Relaxed structures from a DFT study of an extra Ar atom in amorphous TiSi

They can include metastable forms, forms that only their symmetry keeps from distorting, and reference structures, such as a clean host or a free molecule. Many lattices were held, and may come from another functional. Learned potentials proposed many of the starting structures, and made any amorphous part.

A cell of the glass with one added Ar atom (1 Ar, 54 Si and 54 Ti atoms), relaxed in r2SCAN:
109
Lattice="11.8635 -0.1033 0.1679 -0.1041 11.6021 0.0226 0.1663 0.0246 11.7166" pbc="T T T"
Si 1.364 7.682 0.144
Ti 3.18 9.474 0.257
Ti 9.444 2.882 0.565
Si 2.706 4.692 0.623
Ti 0.867 3.069 0.835
Si 11.04 4.925 0.775
Si 8.778 5.466 1.066
Si 5.092 4.965 1.274
Si 10.031 9.639 1.313
Si 6.714 10.291 1.301
Ti 1.753 0.275 1.364
Ti 6.794 2.939 1.389
Ti 4.729 -0.004 1.716
Ti 8.832 0.103 1.929
Ti 7.981 8.014 1.88
Ti 0.552 9.141 2.019
Si 10.978 1.664 2.113
Ti 3.754 2.763 2.147
Si 2.751 7.755 2.051
Ti 0.763 6.254 2.218
Ti 5.079 8.551 2.461
Si 10.055 6.772 2.847
Si 2.92 10.019 2.801
Si 11.262 11.14 2.827
Si 8.88 2.477 3.01
Si 1.736 4.044 3.03
Si 6.154 6.379 3.105
Ti 11.046 3.971 3.213
Ti 3.634 5.772 3.206
Si 5.587 3.923 3.406
Ar 6.364 1.009 3.468
Ti 8.146 4.804 3.519
Ti 1.005 1.797 3.641
Si 3.251 0.728 3.713
Si 6.945 9.653 3.803
Ti 9.406 9.862 3.949
Si 0.149 7.958 4.162
Ti 10.262 1.041 4.568
Ti 7.987 7.346 4.626
Ti 2.65 8.077 4.587
Ti 1.011 10.532 4.564
Si 1.336 5.694 4.765
Ti 4.525 10.253 4.845
Ti 3.257 3.491 4.927
Si 5.325 7.746 5.01
Si 9.661 3.442 5.229
Ti 10.615 5.834 5.288
Ti 5.861 5.107 5.489
Si 10.149 8.324 5.645
Si 8.317 0.107 5.785
Si 3.579 5.973 5.782
Si 0.383 0.923 5.941
Ti 0.267 3.434 5.875
Si 8.211 5.24 6.088
Ti 3.075 0.749 6.283
Si 5.06 2.546 6.316
Si 5.905 0.386 6.402
Ti 7.127 9.511 6.454
Ti 7.656 2.697 6.599
Si 2.748 9.735 6.553
Ti 0.537 8.235 6.728
Ti 10.325 10.521 6.803
Si 6.755 7.029 6.984
Si 9.926 1.42 7.142
Ti 1.672 5.612 7.347
Si 2.478 2.989 7.36
Ti 4.236 7.837 7.426
Si 0.841 10.716 7.377
Si 9.904 4.616 7.582
Ti 9.306 7.166 7.568
Ti 4.66 4.503 7.846
Si 5.141 10.446 8.11
Ti 0.324 1.324 8.426
Si 0.117 3.965 8.416
Ti 7.507 0.204 8.502
Si 8.802 9.579 8.506
Ti 7.51 5.156 8.648
Si 6.627 2.749 8.914
Si 11.49 6.865 8.944
Ti 4.339 1.545 8.977
Ti 6.733 8.482 9.1
Ti 2.703 10.662 9.09
Si 9.92 0.017 9.308
Ti 9.408 2.596 9.286
Si 3.196 6.049 9.28
Ti 1.813 8.181 9.433
Ti 11.219 9.512 9.374
Si 5.468 6.378 9.472
Ti 2.375 3.666 9.719
Si 4.288 8.762 9.797
Si 9.085 7.65 10.035
Ti 9.899 5.216 10.221
Si 1.575 1.231 10.562
Si 11.586 2.979 10.644
Ti 5.161 4.076 10.648
Ti 0.985 5.625 10.567
Ti 5.744 10.887 10.588
Si 7.754 3.898 10.854
Si 8.252 0.93 11.113
Ti 8.495 9.856 11.111
Si 3.664 0.152 11.171
Si 0.876 10.012 11.215
Si 5.691 1.655 11.386
Ti 11.061 0.413 11.544
Ti 7.033 6.355 11.47
Si 3.331 2.435 11.572
Ti 3.98 6.811 11.666
Si 6.03 8.611 11.655
Ti 10.86 7.504 11.877

A cell of the glass after its guest was taken out (54 Si and 54 Ti atoms), relaxed in r2SCAN:
108
Lattice="11.8635 -0.1033 0.1679 -0.1041 11.6021 0.0226 0.1663 0.0246 11.7166" pbc="T T T"
Si 1.445 7.681 0.165
Ti 3.297 9.445 0.258
Ti 9.403 3.028 0.614
Si 2.706 4.649 0.719
Si 11.132 4.945 0.731
Ti 0.87 3.016 0.873
Si 8.991 5.715 1.103
Si 6.621 10.31 1.147
Ti 6.686 2.632 1.343
Si 10.042 9.682 1.303
Ti 1.834 0.279 1.407
Si 5.144 4.739 1.412
Ti 7.959 8.126 1.84
Ti 8.709 0.106 1.932
Ti 4.968 0.182 1.898
Ti 0.574 9.174 2.02
Si 10.861 1.695 2.134
Si 2.795 7.758 2.081
Ti 3.657 2.731 2.329
Ti 0.754 6.305 2.266
Ti 5.115 8.59 2.48
Si 2.996 10.054 2.804
Si 11.278 11.179 2.835
Si 10.049 7.011 2.937
Si 8.652 2.415 3.048
Si 6.114 6.361 2.974
Ti 10.94 4.044 3.136
Si 1.65 4.065 3.095
Ti 3.624 5.715 3.218
Ti 8.069 4.853 3.404
Ti 1.001 1.788 3.632
Si 5.69 3.437 3.586
Si 6.916 10.071 3.628
Si 3.309 0.704 3.839
Ti 9.408 9.878 3.913
Si 0.087 8.071 4.186
Ti 7.839 7.46 4.548
Ti 10.276 1.092 4.57
Ti 2.597 8.073 4.59
Ti 1.109 10.583 4.591
Si 1.304 5.724 4.806
Si 5.193 7.626 4.936
Ti 4.542 10.218 4.914
Ti 3.18 3.469 5.009
Si 9.607 3.5 5.132
Ti 10.589 5.877 5.28
Ti 5.843 5.065 5.425
Si 10.003 8.343 5.648
Si 8.339 0.096 5.656
Si 3.554 5.929 5.788
Ti 0.143 3.469 5.923
Si 0.395 0.953 5.963
Si 8.192 5.299 6.025
Si 6 0.398 6.184
Si 5.065 2.512 6.316
Ti 3.081 0.722 6.409
Ti 7.21 9.52 6.426
Ti 7.674 2.704 6.472
Si 2.734 9.671 6.615
Ti 0.44 8.257 6.724
Ti 10.348 10.532 6.789
Si 6.75 7.04 6.925
Si 9.912 1.397 7.125
Si 2.332 3.003 7.417
Ti 1.648 5.647 7.369
Ti 4.259 7.755 7.421
Si 0.857 10.725 7.404
Si 9.875 4.615 7.545
Ti 9.296 7.157 7.594
Ti 4.609 4.471 7.834
Si 5.088 10.49 7.923
Ti 7.495 0.218 8.475
Ti 0.357 1.332 8.472
Si 0.121 3.999 8.462
Si 8.82 9.604 8.496
Ti 7.497 5.145 8.622
Si 6.573 2.762 8.767
Ti 4.242 1.572 9.025
Si 11.466 6.908 8.995
Ti 6.751 8.459 9.048
Ti 9.47 2.629 9.24
Ti 2.713 10.657 9.159
Si 9.927 0.048 9.292
Si 3.22 6.044 9.288
Ti 1.816 8.181 9.426
Ti 11.231 9.553 9.393
Si 5.499 6.355 9.54
Ti 2.425 3.657 9.81
Si 4.294 8.652 9.781
Si 9.11 7.678 10.056
Ti 9.876 5.222 10.236
Ti 5.72 10.725 10.449
Si 1.641 1.234 10.616
Ti 5.178 4.026 10.627
Ti 1.033 5.641 10.552
Si 11.585 2.997 10.685
Si 7.732 3.762 10.784
Si 8.328 0.968 11.107
Si 5.876 1.556 11.051
Ti 8.523 9.895 11.089
Si 3.78 0.144 11.249
Si 0.931 9.985 11.237
Ti 11.079 0.439 11.551
Ti 7.002 6.112 11.636
Si 6.074 8.46 11.626
Si 3.434 2.384 11.692
Ti 3.995 6.709 11.716
Ti 10.963 7.567 11.822

A cell of the glass after its guest was taken out (54 Si and 54 Ti atoms), relaxed in r2SCAN:
108
Lattice="11.8635 -0.1033 0.1679 -0.1041 11.6021 0.0226 0.1663 0.0246 11.7166" pbc="T T T"
Ti 10.583 7.381 0.219
Si 1.349 7.712 0.162
Ti 3.17 9.557 0.26
Si 2.767 4.747 0.806
Ti 9.329 2.85 0.891
Ti 0.997 3.075 0.865
Si 11.003 4.857 0.896
Si 10.248 9.763 0.899
Ti 6.415 2.139 1.112
Si 6.444 10.728 1.109
Si 8.643 5.426 1.239
Si 5.218 4.672 1.286
Ti 1.796 0.26 1.404
Ti 8.054 8.181 1.705
Ti 8.914 -0.05 1.884
Si 11.129 1.635 2.086
Si 2.798 7.789 2.051
Ti 0.637 9.179 2.08
Ti 0.796 6.246 2.229
Ti 3.86 2.644 2.449
Ti 5.189 8.498 2.418
Si 6.412 6.184 2.697
Si 3.091 10.048 2.822
Si 10.009 6.667 2.904
Si 11.411 11.186 2.922
Si 1.851 4.049 3.038
Si 8.058 1.921 3.129
Ti 3.758 5.778 3.152
Ti 5.918 0.253 3.351
Ti 11.167 3.971 3.367
Ti 9.742 9.492 3.565
Si 7.104 9.598 3.632
Ti 1.158 1.786 3.716
Ti 8.261 4.405 3.696
Si 5.984 2.848 3.791
Si 3.386 0.63 3.935
Si 0.017 8.066 4.175
Ti 10.283 1.288 4.452
Ti 7.906 7.223 4.558
Ti 2.555 8.032 4.562
Ti 1.197 10.535 4.64
Si 8.195 11.431 4.638
Si 1.307 5.622 4.751
Si 5.228 7.562 4.857
Ti 3.212 3.508 5.096
Ti 4.414 10.074 5.051
Ti 5.857 4.911 5.237
Ti 10.592 5.907 5.38
Si 9.826 3.524 5.491
Si 3.583 5.961 5.708
Si 9.911 8.411 5.68
Ti 7.636 2.097 5.83
Si 0.294 0.901 5.949
Si 5.837 0.343 5.983
Ti 0.379 3.408 5.992
Si 8.166 5.18 6.203
Ti 7.19 9.511 6.304
Ti 2.861 0.714 6.521
Si 4.928 2.459 6.59
Ti 10.095 10.723 6.635
Ti 0.317 8.233 6.734
Si 2.558 9.652 6.73
Si 6.608 6.936 6.933
Si 9.991 1.635 7.09
Ti 1.654 5.705 7.343
Ti 4.174 7.83 7.385
Si 2.479 3.073 7.532
Si 0.631 10.682 7.473
Ti 9.154 7.209 7.567
Si 10.061 4.822 7.731
Ti 4.555 4.748 7.77
Si 4.897 10.535 7.801
Ti 7.42 0.414 8.326
Si 6.557 3.037 8.253
Si 8.688 9.735 8.411
Ti 0.321 1.386 8.505
Si 0.238 3.997 8.543
Ti 7.546 5.363 8.866
Ti 6.655 8.567 8.985
Ti 4.096 1.667 9.135
Si 11.352 6.928 9.052
Si 9.818 0.13 9.215
Ti 9.207 2.686 9.303
Si 3.112 6.194 9.303
Ti 2.545 10.853 9.275
Ti 1.675 8.31 9.383
Si 5.402 6.533 9.481
Ti 11.001 9.558 9.523
Si 4.179 8.827 9.747
Ti 2.499 3.818 9.924
Si 8.938 7.595 10.054
Si 6.405 1.83 10.281
Ti 5.662 10.934 10.271
Ti 9.869 5.171 10.367
Ti 5.304 4.197 10.455
Ti 0.925 5.662 10.639
Si 1.753 1.381 10.666
Si 11.502 3.066 10.763
Ti 8.37 9.874 11.046
Si 8.359 0.852 11.184
Si 7.734 3.994 11.185
Si 0.828 10.05 11.3
Ti 11.081 0.544 11.406
Si 3.937 0.31 11.463
Ti 6.978 6.513 11.526
Si 5.925 8.778 11.605
Si 3.696 2.552 11.721
Ti 3.958 6.816 11.664

A cell of the glass with one added Ar atom (1 Ar, 54 Si and 54 Ti atoms), relaxed in r2SCAN:
109
Lattice="11.8635 -0.1033 0.1679 -0.1041 11.6021 0.0226 0.1663 0.0246 11.7166" pbc="T T T"
Ti 4.385 6.841 0.139
Si 1.629 7.546 0.153
Si 6.1 8.743 0.284
Si 2.786 4.876 0.444
Ti 3.39 9.488 0.373
Ti 9.464 2.757 0.493
Si 10.977 4.884 0.715
Si 10.653 9.944 0.699
Ti 0.928 3.162 0.849
Si 8.56 5.016 0.845
Ti 6.707 2.653 1.205
Si 6.05 5.073 1.15
Ti 1.767 0.248 1.391
Ti 9.014 0.037 1.705
Ti 7.546 7.117 1.683
Ar 5.828 0.421 1.903
Si 11.09 1.499 1.993
Ti 0.808 9.158 2.009
Si 2.882 7.698 2.118
Si 7.657 9.501 2.241
Ti 3.333 2.716 2.331
Ti 0.56 6.339 2.274
Si 9.805 6.269 2.563
Ti 5.158 8.642 2.756
Ti 10.025 8.75 2.86
Si 3.062 10.071 2.878
Si 11.26 10.995 2.945
Si 8.564 2.212 2.97
Ti 10.746 3.788 3.035
Ti 3.44 5.56 3.112
Si 5.352 3.8 3.194
Si 1.35 4.076 3.296
Si 5.841 6.271 3.295
Ti 7.859 4.611 3.354
Ti 0.951 1.716 3.654
Si 3.278 0.72 3.881
Si 0.139 8.032 4.154
Ti 5.793 1.588 4.307
Si 6.734 10.213 4.263
Ti 7.783 7.479 4.418
Ti 10.156 0.98 4.527
Ti 2.638 8.086 4.647
Ti 1.122 10.527 4.661
Ti 3.141 3.438 4.95
Si 1.228 5.882 4.88
Ti 10.447 5.94 5.042
Si 9.554 3.444 5.113
Ti 4.355 10.319 5.122
Si 5.309 7.858 5.169
Ti 5.76 4.867 5.448
Si 9.936 8.494 5.419
Si 3.54 5.96 5.731
Si 8.131 0.128 5.796
Ti 0.134 3.49 5.802
Si 0.282 0.931 5.949
Si 8.129 5.302 5.914
Ti 2.94 0.703 6.45
Ti 7.603 2.701 6.433
Si 5.786 0.451 6.547
Si 4.867 2.575 6.504
Ti 7.046 9.467 6.62
Ti 0.308 8.264 6.678
Si 2.573 9.627 6.732
Ti 10.216 10.576 6.755
Si 9.9 1.505 7.042
Si 6.655 6.978 6.978
Si 2.293 3.054 7.357
Si 9.879 4.676 7.406
Ti 1.668 5.784 7.445
Ti 9.243 7.263 7.481
Ti 4.151 7.799 7.476
Si 0.724 10.724 7.455
Ti 4.432 4.612 7.825
Si 4.944 10.414 8.069
Ti 0.376 1.421 8.429
Si 0.096 4.06 8.374
Ti 7.389 0.255 8.526
Ti 7.492 5.042 8.471
Si 6.384 2.84 8.612
Si 8.782 9.671 8.573
Ti 4.105 1.566 8.948
Si 11.42 6.986 8.969
Si 9.926 0.121 9.111
Ti 9.484 2.619 9.209
Ti 6.694 8.56 9.164
Si 5.485 6.415 9.332
Ti 2.588 10.743 9.252
Ti 1.774 8.212 9.38
Si 3.21 6.082 9.505
Ti 11.177 9.62 9.522
Ti 2.381 3.709 9.747
Si 4.254 8.728 9.847
Si 9.296 7.803 9.967
Ti 9.871 5.197 10.103
Ti 0.891 5.634 10.515
Ti 5.744 10.796 10.537
Si 1.739 1.359 10.578
Si 11.634 3.079 10.62
Ti 5.253 4.209 10.61
Si 5.999 1.685 10.67
Si 7.765 3.807 10.7
Ti 7.408 6.489 10.901
Si 8.349 0.841 11.027
Si 3.819 0.236 11.325
Ti 11.144 0.621 11.254
Ti 8.542 9.809 11.318
Si 1.082 9.884 11.258
Si 3.578 2.542 11.605
Ti 11.029 7.503 11.819

A cell of the glass after its guest was taken out (54 Si and 54 Ti atoms), relaxed in r2SCAN:
108
Lattice="11.8635 -0.1033 0.1679 -0.1041 11.6021 0.0226 0.1663 0.0246 11.7166" pbc="T T T"
Ti 4.414 6.825 0.203
Si 1.61 7.534 0.189
Si 6.109 8.727 0.244
Si 2.825 4.857 0.428
Ti 3.378 9.495 0.401
Ti 9.465 2.757 0.543
Si 11.015 4.88 0.723
Ti 0.947 3.141 0.838
Si 8.624 5.057 0.84
Si 10.657 10.004 0.798
Si 6.146 5.025 1.081
Ti 6.673 2.529 1.244
Ti 1.558 0.108 1.314
Ti 7.563 7.136 1.683
Ti 8.85 0.094 1.797
Si 11.095 1.444 1.988
Si 2.886 7.701 2.141
Ti 0.767 9.128 2.052
Si 7.547 9.545 2.14
Ti 3.355 2.619 2.256
Ti 0.546 6.333 2.322
Si 9.805 6.27 2.59
Ti 5.181 8.685 2.804
Ti 9.906 8.757 2.913
Si 3.03 10.057 2.879
Ti 10.745 3.757 3.026
Si 8.471 2.201 3.071
Si 5.309 3.811 3.12
Ti 3.387 5.543 3.122
Si 11.195 10.952 3.056
Si 5.792 6.238 3.175
Si 1.363 4.032 3.287
Ti 7.84 4.605 3.338
Ti 0.999 1.663 3.628
Si 6.552 10.818 3.819
Si 3.356 0.706 3.88
Ti 5.834 1.636 4.236
Si 0.072 8.052 4.189
Ti 7.736 7.312 4.435
Ti 10.229 1.061 4.539
Ti 2.587 8.069 4.657
Ti 1.164 10.53 4.705
Ti 3.175 3.398 4.93
Si 1.206 5.861 4.889
Si 9.568 3.457 5.111
Ti 10.439 5.922 5.07
Ti 4.398 10.266 5.069
Si 5.232 7.718 5.155
Ti 5.747 4.848 5.394
Si 9.831 8.445 5.458
Si 8.153 0.104 5.594
Si 3.52 5.935 5.743
Ti 0.153 3.496 5.798
Si 8.111 5.243 5.939
Si 0.342 0.957 5.961
Ti 7.624 2.666 6.415
Ti 7.058 9.46 6.397
Si 5.878 0.396 6.473
Ti 2.999 0.678 6.457
Si 4.901 2.534 6.515
Ti 0.3 8.294 6.693
Si 2.617 9.638 6.748
Ti 10.255 10.584 6.677
Si 9.928 1.499 7.038
Si 6.623 6.966 6.983
Si 2.332 3.041 7.344
Si 9.887 4.65 7.42
Ti 1.666 5.791 7.453
Ti 9.208 7.201 7.517
Ti 4.139 7.81 7.516
Si 0.764 10.733 7.474
Ti 4.467 4.626 7.808
Si 4.97 10.475 8.122
Ti 0.387 1.42 8.444
Si 0.102 4.047 8.374
Ti 7.497 5.031 8.482
Si 8.78 9.687 8.481
Ti 7.381 0.265 8.557
Si 6.395 2.824 8.599
Ti 4.123 1.55 9.005
Si 11.431 6.988 8.981
Si 9.916 0.11 9.093
Ti 6.693 8.628 9.119
Ti 9.47 2.601 9.208
Si 5.508 6.461 9.338
Ti 1.8 8.215 9.411
Ti 2.595 10.784 9.376
Si 3.233 6.071 9.517
Ti 11.185 9.622 9.495
Ti 2.373 3.708 9.723
Si 4.286 8.769 9.888
Si 9.317 7.853 9.957
Ti 9.877 5.2 10.109
Ti 0.905 5.632 10.516
Si 1.775 1.366 10.611
Si 11.626 3.074 10.626
Ti 5.284 4.256 10.568
Si 6 1.725 10.693
Si 7.779 3.797 10.741
Ti 5.773 10.859 10.656
Ti 7.455 6.512 10.872
Si 8.322 0.855 11.071
Ti 11.139 0.62 11.233
Si 1.042 9.83 11.279
Ti 8.572 9.843 11.303
Si 3.643 2.616 11.526
Si 3.941 0.333 11.672
Ti 10.999 7.519 11.852

A cell of the glass after its guest was taken out (54 Si and 54 Ti atoms), relaxed in r2SCAN:
108
Lattice="11.8635 -0.1033 0.1679 -0.1041 11.6021 0.0226 0.1663 0.0246 11.7166" pbc="T T T"
Ti 4.053 6.722 0.102
Si 1.515 7.705 0.148
Ti 3.327 9.657 0.389
Ti 9.385 2.858 0.584
Si 10.52 9.883 0.608
Si 2.829 4.599 0.741
Ti 0.885 3.027 0.838
Si 10.988 4.881 0.763
Si 8.633 5.32 0.838
Ti 6.618 2.357 1.225
Si 6.152 4.986 1.178
Si 4.677 0.284 1.318
Ti 1.979 0.286 1.388
Si 6.589 10.472 1.411
Ti 7.646 7.585 1.726
Ti 8.946 -0.049 1.755
Ti 0.803 9.233 2.004
Si 10.956 1.568 2.064
Si 2.92 7.811 2.094
Ti 0.699 6.311 2.175
Ti 3.844 2.59 2.387
Si 9.846 6.377 2.627
Ti 5.272 8.763 2.841
Ti 10.049 8.909 2.909
Si 3.076 10.088 2.949
Si 11.355 11.091 2.868
Si 8.514 2.188 2.982
Si 1.713 4.011 2.995
Ti 10.959 3.852 3.164
Ti 3.55 5.704 3.197
Si 5.942 6.272 3.151
Ti 7.949 4.668 3.332
Si 7.693 9.723 3.54
Ti 6.494 0.285 3.65
Ti 1.023 1.737 3.659
Si 6.051 2.836 3.81
Si 3.424 0.737 4.038
Si 0.09 8.025 4.122
Ti 10.164 0.936 4.509
Ti 7.819 7.307 4.477
Ti 2.526 8.044 4.612
Ti 1.134 10.551 4.647
Si 1.204 5.64 4.741
Si 9.548 3.407 5.128
Ti 2.993 3.503 5.084
Ti 10.453 5.913 5.119
Si 5.162 7.666 5.101
Ti 4.306 10.192 5.174
Ti 5.699 4.883 5.31
Si 9.899 8.509 5.41
Si 8.16 0.111 5.806
Si 3.465 5.946 5.778
Si 0.25 0.897 5.946
Ti 0.099 3.422 5.953
Si 8.098 5.202 5.968
Si 5.795 0.437 6.183
Ti 7.376 2.621 6.184
Ti 6.964 9.487 6.222
Si 4.717 2.483 6.545
Ti 2.805 0.698 6.554
Ti 0.255 8.261 6.668
Ti 10.213 10.607 6.741
Si 2.498 9.598 6.751
Si 6.605 6.987 6.92
Si 9.784 1.541 7.017
Ti 1.58 5.773 7.397
Ti 9.173 7.278 7.422
Si 2.281 3.079 7.507
Si 9.949 4.792 7.481
Ti 4.12 7.843 7.496
Si 0.669 10.702 7.51
Ti 4.462 4.624 7.816
Si 4.949 10.587 7.987
Si 8.687 9.708 8.433
Ti 7.346 0.335 8.462
Ti 0.297 1.414 8.47
Si 0.118 4.074 8.475
Ti 7.453 5.12 8.524
Si 6.358 2.874 8.561
Ti 4.009 1.641 9.03
Si 11.371 7.013 8.996
Ti 6.618 8.633 9.024
Si 9.82 0.131 9.145
Ti 9.486 2.697 9.188
Ti 2.568 10.816 9.262
Si 3.131 6.152 9.39
Si 5.422 6.467 9.383
Ti 1.716 8.3 9.36
Ti 11.077 9.64 9.562
Ti 2.413 3.777 9.909
Si 9.178 7.839 9.882
Si 4.202 8.815 9.878
Ti 9.852 5.226 10.151
Si 1.762 1.291 10.608
Si 5.99 1.744 10.614
Ti 0.923 5.704 10.597
Ti 5.507 10.937 10.58
Si 11.57 3.12 10.686
Ti 5.223 4.203 10.685
Si 7.736 3.892 10.799
Ti 7.334 6.585 10.937
Si 8.321 0.951 11.022
Ti 8.389 9.912 11.113
Ti 11.093 0.648 11.297
Si 1.052 10.116 11.255
Si 3.652 2.298 11.652
Si 6.056 8.668 11.735
Ti 10.809 7.435 11.825

A cell of the glass after its guest was taken out (54 Si and 54 Ti atoms), relaxed in r2SCAN:
108
Lattice="11.8635 -0.1033 0.1679 -0.1041 11.6021 0.0226 0.1663 0.0246 11.7166" pbc="T T T"
Si 1.313 7.741 0.088
Ti 10.533 7.381 0.212
Ti 3.143 9.672 0.297
Si 2.688 4.705 0.583
Ti 9.238 2.858 0.836
Ti 0.811 3.078 0.831
Si 10.951 4.878 0.824
Si 5.153 4.807 1.034
Si 10.134 9.711 1.066
Ti 6.404 2.01 1.157
Si 8.611 5.444 1.222
Si 6.501 10.599 1.305
Ti 1.791 0.209 1.39
Si 4.446 0.205 1.362
Ti 3.655 2.592 1.832
Ti 8 8.209 1.802
Ti 8.836 -0.032 1.983
Si 2.746 7.782 2.003
Ti 0.587 9.176 2.039
Ti 0.79 6.233 2.139
Si 10.943 1.678 2.16
Ti 5.139 8.396 2.46
Si 6.416 6.169 2.701
Si 3.009 9.975 2.849
Si 1.854 4.035 2.905
Si 10.021 6.755 2.893
Si 11.317 11.182 2.861
Si 5.571 3.765 3.104
Ti 3.751 5.753 3.066
Si 8.083 2.014 3.198
Ti 11.18 4.026 3.301
Ti 1.051 1.817 3.647
Si 3.283 0.688 3.739
Ti 8.252 4.447 3.691
Si 6.929 9.685 3.724
Ti 9.581 9.629 3.752
Ti 5.707 1.396 4.037
Si 0.017 8.102 4.176
Ti 10.291 1.175 4.548
Ti 7.911 7.251 4.578
Ti 2.57 8.013 4.57
Ti 1.147 10.569 4.574
Si 8.134 -0.047 4.732
Si 1.353 5.6 4.673
Ti 3.394 3.418 4.766
Ti 4.509 10.205 4.943
Si 5.271 7.66 4.966
Ti 5.924 4.988 5.235
Ti 10.641 5.923 5.347
Si 9.929 3.532 5.434
Si 3.634 5.937 5.655
Si 9.945 8.416 5.746
Si 0.386 0.907 5.981
Ti 7.816 2.209 6.036
Ti 0.46 3.418 5.95
Si 8.248 5.157 6.191
Si 5.979 0.319 6.324
Si 5.162 2.59 6.286
Ti 3.056 0.708 6.351
Ti 7.137 9.458 6.396
Si 2.638 9.686 6.63
Ti 0.4 8.238 6.73
Ti 10.151 10.737 6.714
Si 6.642 6.926 6.971
Si 10.148 1.72 7.093
Si 2.656 3.057 7.339
Ti 1.724 5.644 7.299
Ti 4.155 7.81 7.451
Si 0.753 10.678 7.521
Ti 9.192 7.161 7.587
Ti 4.666 4.692 7.699
Si 10.17 4.808 7.706
Si 4.935 10.502 7.984
Si 6.636 2.983 8.29
Si 8.69 9.649 8.444
Ti 7.359 0.252 8.532
Ti 0.211 1.311 8.528
Si 0.308 3.906 8.505
Ti 4.547 1.543 8.613
Ti 7.56 5.302 8.82
Si 11.405 6.861 9.038
Ti 6.578 8.592 9.062
Si 9.783 0.043 9.284
Ti 9.191 2.59 9.294
Si 3.15 5.929 9.348
Ti 1.715 8.275 9.337
Ti 2.622 11.146 9.376
Si 5.396 6.446 9.466
Ti 11.041 9.505 9.476
Si 4.128 8.974 9.777
Ti 2.492 3.389 9.865
Si 8.943 7.604 10.041
Si 6.391 1.844 10.329
Ti 9.818 5.159 10.32
Ti 5.132 4.056 10.437
Ti 0.966 5.559 10.603
Ti 5.482 11.073 10.588
Si 11.398 2.979 10.698
Si 1.395 1.276 10.785
Si 3.945 1.519 11.118
Si 7.639 3.992 11.141
Ti 8.339 9.827 11.079
Si 8.277 0.784 11.209
Si 0.821 10.112 11.239
Ti 10.903 0.489 11.533
Ti 6.977 6.544 11.495
Ti 3.955 6.909 11.62
Si 5.919 8.796 11.661

A cell of the glass with one added Ar atom (1 Ar, 54 Si and 54 Ti atoms), relaxed in r2SCAN:
109
Lattice="11.635 0.0696 -0.0182 0.0694 11.7844 0.1987 -0.0184 0.195 11.8567" pbc="T T T"
Si 10.061 2.343 0.369
Ti 8.936 4.666 0.454
Ti 2.828 2.062 0.645
Ti 2.06 5.605 0.587
Si 6.336 4.726 0.811
Si 11.117 5.855 0.762
Ti 5.018 7.145 0.8
Si 7.594 6.772 0.872
Si 11.628 8.068 0.946
Ti 2.435 8.667 0.881
Ti 7.681 2.22 1.138
Ti 7.101 9.261 1.083
Si 5.233 2.06 1.291
Si 9.694 9.76 1.283
Si 4.61 9.929 1.264
Si 0.523 2.141 1.441
Si 1.342 11.55 1.376
Si 8.005 11.497 1.642
Ti 10.383 0.37 1.968
Ti 10.731 3.95 2.336
Ti 4.344 4.317 2.375
Ti 9.571 7.327 2.441
Si 3.099 6.7 2.493
Ti 0.241 9.726 2.727
Ti 5.85 11.66 2.968
Si 3.754 1.62 3.076
Ti 7.352 5.29 3.073
Ti 3.072 10.922 3.17
Si 8.572 3.184 3.384
Si 5.221 6.55 3.368
Ti 0.441 6.781 3.445
Ar 1.38 4.361 3.517
Si 7.272 7.837 3.497
Si 8.189 0.82 3.557
Ti 1.096 0.971 3.622
Si 2.312 8.573 3.578
Ti 4.85 8.925 3.651
Ti 8.64 10.022 3.719
Ti 6.127 2.459 3.944
Si 9.843 5.238 4.197
Si 10.614 8.651 4.497
Si 10.987 11.118 4.622
Si 5.346 4.674 4.7
Ti 10.419 2.323 4.821
Ti 3.24 3.164 4.936
Ti 3.075 6.354 5.096
Si 2.453 0.155 5.609
Ti 8.898 7.063 5.6
Si 7.211 9.089 5.63
Ti 1.356 9.551 5.62
Si 4.456 10.563 5.61
Si 9.225 0.284 5.739
Si 4.703 1.252 5.673
Ti 7.891 4.353 5.666
Ti 6.838 11.54 5.659
Ti 5.904 6.945 5.774
Si 1.038 2.327 5.954
Si 7.337 2.052 6.192
Si 11.651 7.445 6.2
Ti 11.168 4.888 6.38
Si 3.938 8.372 6.642
Ti 9.599 9.696 6.716
Ti 4.963 3.666 6.967
Si 2.203 4.314 7.016
Ti 0.161 11.815 6.955
Si 9.549 2.79 7.229
Si 3.964 5.989 7.41
Si 6.813 5.644 7.583
Ti 2.978 1.709 7.689
Si 5.779 1.207 7.841
Si 7.684 7.975 7.843
Ti 5.951 9.959 7.786
Si 9.153 5.099 7.942
Ti 2.894 10.391 7.95
Ti 1.956 7.41 8.073
Si 0.313 9.386 8.131
Ti 8.3 11.91 8.272
Ti 0.338 2.757 8.384
Ti 7.245 3.284 8.366
Ti 10.261 7.428 8.421
Si 0.403 5.294 8.797
Ti 5.287 7.398 8.931
Si 1.225 0.157 9.054
Si 10.523 0.616 9.06
Si 5.414 4.812 9.443
Si 9.615 9.856 9.357
Si 4.625 11.662 9.449
Ti 2.856 4.852 9.545
Ti 9.468 2.989 9.856
Ti 7.733 6.005 9.953
Si 7.242 1.451 10.122
Si 2.227 2.306 10.059
Si 2.054 9.321 10.134
Si 7.09 10.468 10.168
Ti 4.825 2.378 10.262
Si 10.172 5.711 10.317
Ti 0.611 7.203 10.519
Si 3.197 7.265 10.651
Ti 4.675 9.47 10.655
Si 7.155 3.722 10.815
Si 6.83 8.146 10.761
Ti 0.18 1.208 11.079
Ti 0.353 3.98 11.165
Ti 2.887 11.556 11.239
Ti 9.111 11.752 11.231
Ti 9.416 8.077 11.303
Ti 11.602 10.39 11.383
Si 4.046 4.478 11.736
Ti 5.862 11.967 11.93
